formula, space group, theory, electronic density of states near the Fermi level (within about 0.2 eV) [states/eV per atom]
cubic Co₆NbTi, "Fm3̄m, no. 225", WC, 1.150